{"formula": "(2×2)-O/Ru(0001) (0.25 ML, hcp hollow)", "case": "surface O atom (bonded to 3 Ru, and to Ti of the adsorbate; 0.1 Å above the adsorbate-free surface's top heavy atom) beside intact adsorbed Ti(NMe2)4, at a coverage of 0.99/nm²", "xc": "PBEsol ΔSCF on r2SCAN+rVV10 geometries", "remark": "its lab check passed, but had no case like this", "O 1s XPS peak position on a Fermi-referenced binding-energy scale calibrated with one measured line [eV]": 531.16}
{"formula": "hydroxylated (0001) surface of α-Al2O3 with a bridging OH density of 15.3 nm⁻²", "case": "O atom (in C8H10O2Ru; bonded to C; one of 2 alike) of the adsorbed product of the step Ru(dmbd)(CO)3 → Ru(dmbd)(CO)2* + CO (dmbd = 2,3-dimethylbutadiene), at a coverage of 0.73/nm²", "xc": "r2SCAN ΔSCF on r2SCAN+rVV10 geometries", "remark": "its lab check passed, but had no case like this; the product may have lower forms", "O 1s core-level binding energy (CLBE, from the surface's pre-adsorption vacuum level, aligned to one measured peak) [eV]": 537.70, "XPS chemical shift of O 1s from the substrate component [eV]": 3.46, "initial-state O 1s chemical shift referenced to the substrate signal [eV]": 3.51, "relaxation contribution to the O 1s chemical shift with respect to the substrate peak [eV]": -0.05}
{"formula": "(0001)-oriented wurtzite-phase ZnO, surface-hydroxylated to 5.6 bridging OH groups/nm²", "case": "surface O atom (bonded to H and 2 Zn; accepting an H bond from O; 0.2 Å above the adsorbate-free surface's top heavy atom) beside reacted H2S (split into SH (on Zn) and H (on O)), at a coverage of 0.92/nm²", "xc": "HSE06 ΔSCF on r2SCAN+rVV10 geometries", "remark": "its lab check passed, but had no case like this; the slab has an unscreened polarization field; the slab's own field lowers the top's lines by roughly 0.2 eV against the substrate's; other products may be lower", "O 1s core-level binding energy (CLBE, from the surface's pre-adsorption vacuum level, aligned to one measured peak) [eV]": 534.71, "XPS chemical shift of O 1s from the substrate component [eV]": 1.60}
{"formula": "α-cristobalite SiO2(101) with 2.4 OSiMe3 and 2.4 OH per nm²", "case": "O atom (in CO2; bonded to C) of reacted CO2 (turned into C2H3O2 (with CH3 from the slab, on Si)), coverage 0.61 per nm²", "xc": "r2SCAN ΔSCF on r2SCAN+rVV10 geometries", "remark": "its lab check passed, but had no case like this; one of several forms of this termination; other products may be lower", "O 1s core-level binding energy (CLBE, from the surface's pre-adsorption vacuum level, aligned to one measured peak) [eV]": 537.09, "XPS chemical shift of O 1s from the substrate component [eV]": -0.18, "initial-state O 1s chemical shift referenced to the substrate signal [eV]": -0.21, "relaxation contribution to the O 1s chemical shift with respect to the substrate peak [eV]": 0.03}
{"formula": "bare Co(0001) slab", "case": "O atom (in Cl2MoO; bonded to Mo, and to 2 Co of the surface) of the adsorbed product of the step MoO2Cl2 → MoOCl2* + O*, at a coverage of 1.19/nm²", "xc": "RPBE ΔSCF on r2SCAN+rVV10 geometries", "remark": "its lab check passed, but had no case like this; the product may have lower forms", "O 1s XPS peak position on a Fermi-referenced binding-energy scale calibrated with one measured line [eV]": 530.67}
{"formula": "bare MgO(100)", "case": "surface O atom (bonded to 4 Mg, and to B of the adsorbate; 0.5 Å above the adsorbate-free surface's top heavy atom) beside intact adsorbed BCl3, coverage 0.71 per nm²", "xc": "PBEsol ΔSCF on r2SCAN+rVV10 geometries", "remark": "its lab check passed, but had no case like this; a bond of the surface opens", "O 1s core-level binding energy (CLBE, from the surface's pre-adsorption vacuum level, aligned to one measured peak) [eV]": 535.95, "XPS chemical shift of O 1s from the substrate component [eV]": 1.91}
{"formula": "β-Si3N4(0001) surface with 6.0 NH2 and 6.0 NH groups per nm²", "case": "O atom (in CO; bonded to C; accepting an H bond from N) of reacted CO (turned into CH2NO (with NH2 from the slab, on Si)), at a coverage of 0.67/nm²", "xc": "HSE06 ΔSCF on r2SCAN+rVV10 geometries", "remark": "its lab check passed, but had no case like this; other products may be lower; less sure, as electrons probably drifted into a level that the hole pulls down", "O 1s core-level binding energy (CLBE, from the surface's pre-adsorption vacuum level, aligned to one measured peak) [eV]": 534.80}
{"formula": "Ge(100)-(2×1) with one OH and one H coadsorbed on each dimer in a non-alternating arrangement along the row", "case": "surface O atom (bonded to H and Ge, and to Mo of the adsorbate; level with the adsorbate-free surface's top heavy atom) beside the adsorbed product of the step O-H* + MoO2Cl2 → O-MoO2Cl* + HCl, at a coverage of 0.78/nm²", "xc": "HSE06 ΔSCF on r2SCAN+rVV10 geometries", "remark": "its lab check passed, but had no case like this; the product may have lower forms", "O 1s core-level binding energy (CLBE, from the surface's pre-adsorption vacuum level, aligned to one measured peak) [eV]": 536.39}
{"formula": "O/TiN(111) (1 ML in bulk-continuation N sites, 1/3 of the O present as OH)", "case": "surface O atom (bonded to 3 Ti, and to Al of the adsorbate; 0.1 Å above the adsorbate-free surface's top heavy atom) beside intact adsorbed AlCl3, at a coverage of 1.08/nm²", "xc": "r2SCAN ΔSCF on r2SCAN+rVV10 geometries", "remark": "its lab check passed, but had no case like this; an idealized termination", "O 1s XPS peak position on a Fermi-referenced binding-energy scale calibrated with one measured line [eV]": 531.32}
{"formula": "bare Cu(111) slab", "case": "O atom (bonded to 3 Cu of the surface) of reacted N2O (split into N2 (on Cu) and O (on Cu)), at a coverage of 1.14/nm²", "xc": "PBEsol ΔSCF on r2SCAN+rVV10 geometries", "remark": "other products may be lower", "O 1s XPS peak position on a Fermi-referenced binding-energy scale calibrated with one measured line [eV]": 529.06}
{"formula": "bare a-InGaZnO4", "case": "O atom (bonded to C and Si, and to Zn of the surface) of intact adsorbed Si(OEt)4, at a coverage of 0.86/nm²", "xc": "r2SCAN ΔSCF on r2SCAN+rVV10 geometries", "remark": "its lab check passed, but had no case like this; one small patch, and a learned potential made the glass; at best metastable, as a reacted form is lower", "O 1s core-level binding energy (CLBE, from the surface's pre-adsorption vacuum level, aligned to one measured peak) [eV]": 538.27, "XPS chemical shift of O 1s from the substrate component [eV]": 2.23, "initial-state O 1s chemical shift referenced to the substrate signal [eV]": 1.19, "relaxation contribution to the O 1s chemical shift with respect to the substrate peak [eV]": 1.04}
{"formula": "a-HfO2 functionalized with OH at 6.7 groups/nm²", "case": "surface O atom (bonded to 2 H and Hf; donating an H bond to F; 0.4 Å above the adsorbate-free surface's top heavy atom) beside intact adsorbed MoF6, at a coverage of 0.84/nm²", "xc": "PBEsol ΔSCF on r2SCAN+rVV10 geometries", "remark": "its lab check passed, but had no case like this; one small patch, and a learned potential made the glass; partly dissociated, with a bond stretched by over 18%; a bond of the surface opens", "O 1s core-level binding energy (CLBE, from the surface's pre-adsorption vacuum level, aligned to one measured peak) [eV]": 538.65, "XPS chemical shift of O 1s from the substrate component [eV]": 4.13}
{"formula": "amorphous HfO2 sandwiched between two W(110) electrodes", "case": "O atom (bonded to 3 Hf at 2.04 to 2.27 Å; 3.5 Å into the amorphous HfO2 from the electrode's outer plane) in a stack", "xc": "LAK ΔSCF on r2SCAN geometries", "remark": "atoms' shifts narrowly missed their lab check; one small model of the interface; the stack has a lower, rebuilt form; the oxide's binding energies are probably too high", "Fermi-level-referenced O 1s binding energy (calibrated with one measured line) [eV]": 530.87}
{"formula": "pristine NiAl (110) facet", "case": "O atom (in C2H3O; bonded to C, and to Al of the surface; accepting an H bond from O) of reacted acetic acid (split into C2H3O (on Al and Ni) and OH (on Al and Ni)), at a coverage of 1.08/nm²", "xc": "RPBE ΔSCF on r2SCAN+rVV10 geometries", "remark": "its lab check passed, but had no case like this; other products may be lower", "O 1s XPS peak position on a Fermi-referenced binding-energy scale calibrated with one measured line [eV]": 531.38}
{"formula": "4H-SiC(0001), with one H on each top Si atom", "case": "O atom (in H3O4Ru; bonded to H and Ru, and to Si of the surface; O-Ru 2.14 Å, O-surface Si 1.76 Å; one of 2 alike) of reacted RuO4 (split into ORu (on C and Si) and 3 × OH (with H from the slab, on Si)), coverage 1.02 per nm²", "xc": "PBEsol ΔSCF on r2SCAN+rVV10 geometries", "remark": "its lab check passed, but had no case like this; other products may be lower", "O 1s core-level binding energy (CLBE, from the surface's pre-adsorption vacuum level, aligned to one measured peak) [eV]": 537.04}
{"formula": "hydroxylated m-ZrO2(-111) at a bridging OH coverage of 4.5 nm⁻²", "case": "surface O atom (bonded to 2 H and Zr; donating 2 H bonds to O; 0.6 Å above the adsorbate-free surface's top heavy atom) beside reacted HCOOH (split into CHO2 (on Zr) and H (on O)), at a coverage of 0.75/nm²", "xc": "r2SCAN ΔSCF on r2SCAN+rVV10 geometries", "remark": "its lab check passed, but had no case like this; other products may be lower", "O 1s core-level binding energy (CLBE, from the surface's pre-adsorption vacuum level, aligned to one measured peak) [eV]": 537.96, "XPS chemical shift of O 1s from the substrate component [eV]": 3.30, "initial-state O 1s chemical shift referenced to the substrate signal [eV]": 1.29, "relaxation contribution to the O 1s chemical shift with respect to the substrate peak [eV]": 2.01}
{"formula": "HfO2 (monoclinic, (001) orientation) between TiN(111) electrode layers", "case": "O atom (bonded to 2 Hf at 1.99 to 2.00 Å and 1 Ti at 2.04 Å; 2.1 Å into the monoclinic HfO2(001) from the electrode's outer plane) in a stack", "xc": "LAK ΔSCF on r2SCAN geometries", "remark": "atoms' shifts narrowly missed their lab check; one small model of the interface; the oxide's binding energies are probably too high", "Fermi-level-referenced O 1s binding energy (calibrated with one measured line) [eV]": 530.92}
{"formula": "bixbyite-phase In2O3 (111) surface after fluorination (10.1 × 10¹⁴ F atoms/cm²)", "xc": "r2SCAN ΔSCF on r2SCAN+rVV10 geometries", "remark": "its lab check passed, but had no case like this; one of several forms of this termination", "interior O 1s BE (depth ≈ 5 Å, vs. E_vac, one-point calibration to experiment) [eV]": 536.09}
{"formula": "bare NiSi (010) substrate (Pnma axes, b < a, c)", "case": "O atom (in OH; bonded to H, and to Si of the surface) of reacted acetic acid (split into C2H3O (on Ni and Si) and OH (on Si)), at a coverage of 0.89/nm²", "xc": "r2SCAN ΔSCF on r2SCAN+rVV10 geometries", "remark": "its lab check passed, but had no case like this; the thin slab distorts; the surface is metastable, as it has a lower form; other products may be lower", "O 1s XPS peak position on a Fermi-referenced binding-energy scale calibrated with one measured line [eV]": 531.36}
{"formula": "(110) surface of molybdenum with a 2×1 superstructure of oxygen in threefold hollows at half-monolayer coverage", "case": "surface O atom (bonded to 3 Mo, and to Ga of the adsorbate; 0.2 Å above the adsorbate-free surface's top heavy atom; one of 2 alike) beside reacted GaEt3 (split into C4H10Ga (on O) and C2H5 (on Mo)), at a coverage of 0.89/nm²", "xc": "RPBE ΔSCF on r2SCAN+rVV10 geometries", "remark": "its lab check passed, but had no case like this; other products may be lower", "O 1s XPS peak position on a Fermi-referenced binding-energy scale calibrated with one measured line [eV]": 530.66}
{"formula": "amorphous Al2O3 between Mo(110) electrodes with 6.2 more O per nm²", "case": "O atom (bonded to 2 Al at 1.69 to 1.72 Å with an angle of 141°; 2.5 Å from the defect's centre; 2.6 Å into the amorphous Al2O3 from the electrode's outer plane) at a Mo vacancy (0.3 Å outside the electrode's outer plane) in a stack", "xc": "r2SCAN ΔSCF", "remark": "atoms' shifts narrowly missed their lab check; one small model of the interface; the stack has a lower, rebuilt form; the oxide's binding energies are probably too high", "Fermi-level-referenced O 1s binding energy (calibrated with one measured line) [eV]": 530.21}
{"formula": "bare (001) surface of C54-TiSi2", "case": "O atom (bonded to Mo, and to Si and Ti of the surface) of intact adsorbed MoO2Cl2, at a coverage of 0.64/nm²", "xc": "r2SCAN ΔSCF on r2SCAN+rVV10 geometries", "remark": "its lab check passed, but had no case like this; the thin slab distorts; the surface is metastable, as it has a lower form; partly dissociated, with a bond stretched by over 18%; at best metastable, as a reacted form is lower", "O 1s XPS peak position on a Fermi-referenced binding-energy scale calibrated with one measured line [eV]": 530.03}
{"formula": "orthorhombic-phase Hf0.5Zr0.5O2 with TiN(111) top and bottom electrodes and 5.6 O atoms added per nm²", "case": "added O atom (bonded to 6 Ti at 2.12 to 2.25 Å; 1.1 Å into the electrode from the electrode's outer plane that the polarization points towards) at O on N's site (1.1 Å into the electrode from the electrode's outer plane that the polarization points towards) in a stack", "xc": "PBEsol ΔSCF on r2SCAN geometries", "remark": "atoms' shifts narrowly missed their lab check; one small model of the interface; the oxide has a head-to-head domain wall", "Fermi-level-referenced O 1s binding energy (calibrated with one measured line) [eV]": 532.09}
{"formula": "hydroxylated anatase TiO2(001), with 4.7 terminal OH per nm²", "case": "surface O atom (bonded to Ti, and to Ti of the adsorbate; accepting an H bond from O; level with the adsorbate-free surface's top heavy atom) beside the adsorbed product of the step O-H* + Ti(NMe2)4 → O-Ti(NMe2)3* + HNMe2, coverage 0.78 per nm²", "xc": "r2SCAN ΔSCF on r2SCAN+rVV10 geometries", "remark": "its lab check passed, but had no case like this; the real surface's full reconstruction is left out; the product may have lower forms", "O 1s core-level binding energy (CLBE, from the surface's pre-adsorption vacuum level, aligned to one measured peak) [eV]": 535.60, "XPS chemical shift of O 1s from the substrate component [eV]": -0.05, "initial-state O 1s chemical shift referenced to the substrate signal [eV]": -0.36, "relaxation contribution to the O 1s chemical shift with respect to the substrate peak [eV]": 0.31}
{"formula": "Si(100)-(2×1), with one Cl on each dimer atom", "case": "O atom (bonded to Ru, and to Si of the surface; one of 2 alike) of intact adsorbed RuO4, coverage 0.85 per nm²", "xc": "PBEsol ΔSCF on r2SCAN+rVV10 geometries", "remark": "its lab check passed, but had no case like this; at best metastable, as a reacted form is lower; a bond of the surface opens; less sure, as electrons probably drifted into a level that the hole pulls down", "O 1s core-level binding energy (CLBE, from the surface's pre-adsorption vacuum level, aligned to one measured peak) [eV]": 536.51}
{"formula": "amorphous Si2N2O with 1.7 NH2, 3.4 OH and 3.4 NH per nm²", "case": "surface O atom (bonded to H and Si; 1.0 Å below the surface's top heavy atom; one of 3 alike)", "xc": "PBEsol ΔSCF on r2SCAN+rVV10 geometries", "remark": "its lab check passed, but had no case like this; one small patch, and a learned potential made the glass; the surface is metastable, as it has a lower form", "O 1s binding energy (referenced to the vacuum level, calibrated to one measured line) [eV]": 537.03, "XPS chemical shift of O 1s from the substrate component [eV]": 0.68}
{"formula": "a-Ta2O5 functionalized with OH at 4.7 groups/nm²", "case": "surface O atom (bonded to H and Ta, and to Al of the adsorbate; 2.2 Å below the adsorbate-free surface's top heavy atom) beside the adsorbed product of the step O-H* + AlMe3 → O-AlMe2* + CH4, at a coverage of 0.79/nm²", "xc": "PBEsol ΔSCF on r2SCAN+rVV10 geometries", "remark": "its lab check passed, but had no case like this; one small patch, and a learned potential made the glass; the surface is metastable, as it has a lower form; the product may have lower forms", "O 1s core-level binding energy (CLBE, from the surface's pre-adsorption vacuum level, aligned to one measured peak) [eV]": 536.54, "XPS chemical shift of O 1s from the substrate component [eV]": 1.20}
{"formula": "bare tetragonal SrTiO3(001), SrO-ended", "xc": "PBEsol ΔSCF on r2SCAN+rVV10 geometries", "remark": "its lab check passed, but had no case like this; the real surface's full reconstruction is left out", "interior O 1s BE (depth ≈ 4 Å, vs. E_vac, one-point calibration to experiment) [eV]": 531.76}
{"formula": "Ir(111), with a quarter layer of O in fcc hollows (2×2)", "case": "O atom (bonded to S, and to Ir of the surface; one of 2 alike) of intact adsorbed SO2, coverage 0.98 per nm²", "xc": "r2SCAN ΔSCF on r2SCAN+rVV10 geometries", "remark": "a bond of the surface opens", "O 1s XPS peak position on a Fermi-referenced binding-energy scale calibrated with one measured line [eV]": 530.42}
{"formula": "bare Pt(111) slab", "case": "O atom (in C8H10O2Ru; bonded to C; one of 2 alike) of the adsorbed product of the step Ru(dmbd)(CO)3 → Ru(dmbd)(CO)2* + CO* (dmbd = 2,3-dimethylbutadiene), at a coverage of 0.94/nm²", "xc": "PBEsol ΔSCF on r2SCAN+rVV10 geometries", "remark": "its lab check passed, but had no case like this; the program warned about the relaxation's electronic state; the product may have lower forms", "O 1s XPS peak position on a Fermi-referenced binding-energy scale calibrated with one measured line [eV]": 531.10}
{"formula": "bare W(110) slab", "case": "O atom (in CO; bonded to C, and to W of the surface) of reacted CO2 (split into CO (on W) and O (on W)), at a coverage of 0.88/nm²", "xc": "RPBE ΔSCF on r2SCAN+rVV10 geometries", "remark": "its lab check passed, but had no case like this; other products may be lower", "O 1s XPS peak position on a Fermi-referenced binding-energy scale calibrated with one measured line [eV]": 531.07}
{"formula": "gaseous pentacarbonyliron (Fe(CO)5)", "case": "O atom (bonded to C; the higher in binding energy of 2 such; one of 2 alike), isolated molecule", "xc": "RPBE ΔSCF on r2SCAN+rVV10 geometries", "O 1s binding energy (referenced to the vacuum level, calibrated to one measured line) [eV]": 540.11, "O 1s core-level shift with respect to O bound to 2 H atoms in gaseous H2O [eV]": 0.21}